GGA-PBEsol run on hydroxylated monoclinic ZrO2(-111) slab carrying 2.3 terminal OH groups, 2.3 bridging OH groups and 2.3 H2O molecules per square nanometer, band of the bend of OH bonded to two Zr (the higher in wavenumber of 2 such; 3 modes per cell), 1.3 nm² per periodic cell (remark: such values missed their lab check in r2SCAN+rVV10) finished: harmonic vibrational frequency (intensity-weighted average) = 949 cm-1
PBEsol ΔSCF on r2SCAN+rVV10 geometries run on bare RuAl (110) substrate, surface Al atom (bonded to 6 Ru and 4 Al, and to W of the adsorbate; 0.1 Å below the adsorbate-free surface's top heavy atom; one of 2 alike) beside reacted WCl5 (split into Cl3W (on Al and Ru) and 2 × Cl (on Al and Ru)), adsorbed at a surface density of 1.00 × 10¹⁴ per cm² (remark: its lab check passed, but had no case like this; its calibration, in a metal, may not carry over; other products may be lower) finished: binding energy Eb of the aluminum 2p3/2 level with respect to the Fermi energy after calibration to one experimental line = 71.99 eV
HSEsol run on β-gallium sesquioxide (C2/m), sodium incorporated on the gallium sublattice, global-minimum configuration found for each charge state (remark: not checked against measurements) finished: minimum principal component of the elastic dipole tensor, charge state -2, Fermi level at the valence band maximum (positive for expansion) = 9.6 eV, middle eigenvalue of the elastic dipole tensor, charge state -2, EF at the valence band maximum (positive for lattice expansion) = 10.6 eV, maximum principal elastic dipole, charge -2, EF − E_VBM = 0 (positive for expansion) = 12.1 eV
r2SCAN on r2SCAN+rVV10 geometries run on Hf-for-Al substitution at the (21-30) 180° domain wall of wurtzite-structure AlN, inversion domain boundary (IDB*) stepping via migration of its kinks, kink spacing 2½ cells, +4% biaxial strain normal to the polar axis, q = +1, 83 Å² of wall per defect (remark: not checked against measurements) finished: domain-wall motion barrier without the defect, for the same wall area = 0.678 eV
LC-ωPBE-D3(BJ)/SMD//B3LYP-D4 run on the aqueous cleavage of the Ga-O bond of [Ga(OH)3-OSi(OH)3]⁻ (a cluster model of a silicate of Ga) by F⁻, 3 further explicit waters, etchant at 1 mol/L, a path on which the metal first binds the new group (remark: this method missed its lab check; the change with temperature is unreliable; continuum solvation is poor at so high a charge; the metal has fewer neighbors than in many solids, so may react far more easily than its film; the metal may hold too few waters; ωB97M-V's barriers on metals are below measured ones; forms with a further bridge, which can be much lower, were left out) finished: log10 of the Eyring rate constant per bond (s⁻¹) at 80 °C and 1 M etchant = 0.9
r2SCAN+rVV10 run on tetragonal (P42/nmc) Hf0.5Zr0.5O2 with Y on 6.25% of the cation sites, Ce on 3.12% of the cation sites and compensating vacancies on 1.56% of the O sites, stress-free, one quasi-random Zr15Hf14Y2CeO63 cell finished: mean Born charge of yttrium = 4.00 e, mean Born charge of hafnium = 5.26 e, mean Born charge of zirconium = 5.39 e, mean Born charge of cerium = 5.29 e, mean Born charge of oxygen = -2.66 e
r2SCAN meta-GGA run on gallium mononitride (GaN), sulfur incorporated on the nitrogen sublattice neighboring a nitrogen self-interstitial, charge 0, atom: Ga with 3 N at 1.91 to 1.92 Å and 1 S at 2.16 Å, 2.2 Å from the defect finished: ground-state q_Bader(Ga) = 1.53 e, Ga Bader charge variation ΔQ with respect to the perfect lattice = -0.08 e
PBEsol on rescaled r2SCAN geometries run on cobalt disilicide (CoSi2) (Fm-3m), isolated 0.75 nm thick (110) slab, thickness: 4 atomic layers, adsorbate: O (ordered, top side only), coverage: 5 atoms/nm² finished: Fermi-level DOS normalized per conductor atom = 0.517 states/(eV atom)
PBEsol on r2SCAN+rVV10 geometries run on a free-standing (0001) film of 6 cation layers cut from wurtzite (P63mc) AlN, 2×2 cell, with 2 × (F⁻ added on the positive face and H⁺ added on the negative face) per 33 Å² cell (remark: not checked against measurements; sensitive to the arrangement of H) finished: electron potential energy in vacuum outside the positive polar surface minus that outside the negative one = 0.75 eV
DD-PBE0 run on amorphous In2O3 with one O atom replaced by Cl, on a fourfold-coordinated O site with In neighbors at 2.10, 2.18, 2.21 and 2.22 Å in the defect-free host (remark: a learned potential made the glass; not checked against measurements; one site in one model) finished: reaction energy for filling the oxygen vacancy with ½Cl2 (charge state +2 → +1, Fermi level at the CBM, negative if favorable) = -0.91 eV
optB88-vdW//rev-vdW-DF2 run on H adatom layer on the Al-terminated (001) face of the θ phase, CuAl2, slab cell with a surface area of 1.46 nm² (remark: not checked against measurements) finished: adsorbate formation energy averaged over the layer, 21.9 nm⁻², with the chemical potential set by H2(g) = -0.11 eV
PBEsol ΔSCF on r2SCAN geometries run on 2H-tungsten(IV) selenide, oxygen incorporated on the selenium sublattice neighboring hydrogen in an interstitial position, 2H polytype, at the measured lattice, charge +1, atom: Se with 3 W at 2.52 Å and 1 O at 2.86 Å, 2.9 Å from the defect (remark: such values missed their lab check, which had only other elements) finished: Se 3d core-level binding energy shift from the defect-free crystal = 0.43 eV